DFT results

| Formula | System | Functional | DOS within ~0.2 eV of EF [states/eV per atom] | Mean magnitude of the group velocity on the Fermi surface [10⁵ m/s] | Energy relative to the unstrained structure [meV/atom] | Direction-averaged in-plane stress σip (positive for tension) [GPa] |
|---|---|---|---|---|---|---|
| 1T-PtTe2 | +2% biaxial strain in the (0001) plane | DFT (r2SCAN) | 0.399 | 5.061 | 10.08 | 3.064 |